Simulation summary

Crystal  Space group  System  Method  Result
Bi2SbGaTe6  Cm  sheet, 2 layers  rev-vdW-DF2  CBM depth below vacuum 4.93 eV
CaZrO<sub>3</sub> (11-20) surface  P3m1  3.5 Å film  GGA-PBE  surface energy per unit area 0.90 J/m2